Computed values

When Al2Au3 (I4/mmm, No. 139) is calculated with PET-OMAD-S (machine-learned potential) (remark: without LO-TO splitting), the highest phonon wavenumber at q = 0 (without LO–TO splitting) is 273 cm^-1. We ran HSE06 hybrid DFT on MnCrNb2 (Fm-3m, No. 225) (+2% axial strain in the [001] direction) (remark: without LO-TO splitting) and found that its highest phonon wavenumber at q = 0 (without LO–TO splitting) is 280 cm^-1. We ran DFT (PBEsol) on Ga3Fe2 (P-3m1, No. 164) (remark: without LO-TO splitting) and found that its highest phonon wavenumber at q = 0 (without LO–TO splitting) is 301 cm^-1. We ran PET-OMat-S (machine-learned potential) on AuBaP (I4_1md, No. 109) (remark: without LO-TO splitting) and found that its highest phonon wavenumber at q = 0 (without LO–TO splitting) is 259 cm^-1. We ran DFT (PBEsol) on InSc2N3 (Pmmm, No. 47) (remark: without LO-TO splitting) and found that its highest phonon wavenumber at q = 0 (without LO–TO splitting) is 613 cm^-1. We ran r2SCAN meta-GGA on SnAlY (P-6m2, No. 187) (remark: without LO-TO splitting) and found that its highest phonon wavenumber at q = 0 (without LO–TO splitting) is 331 cm^-1. When stannite InZn2CuS4 is calculated with DFT (PBEsol) (remark: without LO-TO splitting), the highest phonon wavenumber at q = 0 (without LO–TO splitting) is 335 cm^-1. We ran HSE06 hybrid DFT on MoTiSi2C4 (P3m1, No. 156) (external pressure of 4 GPa) (remark: without LO-TO splitting) and found that its highest phonon wavenumber at q = 0 (without LO–TO splitting) is 815 cm^-1. When Al2InB2As5 (R3m, No. 160) (+3.38% [11-20]/[0001] shear strain) is calculated with DFT (PBEsol) (remark: without LO-TO splitting), the highest phonon wavenumber at q = 0 (without LO–TO splitting) is 611 cm^-1. When PbSi2CGe2 (P3m1, No. 156) (under biaxial strain of +1% in the (11-20) plane) is calculated with DFT (PBEsol) (remark: without LO-TO splitting), the highest phonon wavenumber at q = 0 (without LO–TO splitting) is 715 cm^-1. When aluminum niobate (AlNbO4) (P2/c, No. 13) (under biaxial strain of +1% in the (100) plane) is calculated with DFT (PBEsol) (remark: without LO-TO splitting), the highest phonon wavenumber at q = 0 (without LO–TO splitting) is 824 cm^-1. When PtSnNbS6 (P3m1, No. 156) is calculated with r2SCAN+D3(BJ) (remark: without LO-TO splitting), the highest phonon wavenumber at q = 0 (without LO–TO splitting) is 384 cm^-1. When Sn2Be2PAs3 (C2, No. 5) (ε_biax = +3% in the (001) plane, all other strains zero) is calculated with DFT (PBEsol) (remark: without LO-TO splitting), the highest phonon wavenumber at q = 0 (without LO–TO splitting) is 497 cm^-1. We ran r2SCAN meta-GGA on AuLiCl2 (I-42d, No. 122) (fixed LiAgCl2 cell) (remark: without LO-TO splitting) and found that its highest phonon wavenumber at q = 0 (without LO–TO splitting) is 346 cm^-1. When FeInB2O6 (R-3, No. 148) (-1% axial strain in the [11-20] direction) is calculated with r2SCAN meta-GGA (remark: not the ground state; without LO-TO splitting), the highest phonon wavenumber at q = 0 (without LO–TO splitting) is 1239 cm^-1. When InAgRb2Cl6 double perovskite is calculated with DFT (PBEsol) (remark: without LO-TO splitting), the highest phonon wavenumber at q = 0 (without LO–TO splitting) is 286 cm^-1.